bixbyite In2O3, Ga_In-N_O associate, charge +3, spin 1, on the In site with 6 O at a mean 2.19 Å, about C1 symmetry, nucleus: In with 5 O at 2.09 to 2.17 Å, 2.87 Å from the atom with the most spin by HSE06 (remark: the ground state is unsure) -> quadrupole coupling eQVzz/h of ¹¹⁵In 237 MHz, field-gradient asymmetry η 0.23, net spin on the atom (in its Voronoi cell) 0.009 electrons, net s spin on the atom (in its PAW sphere) -0.001 electrons, net p spin on the atom (in its PAW sphere) 0.001 electrons, net d spin on the atom (in its PAW sphere) 0.004 electrons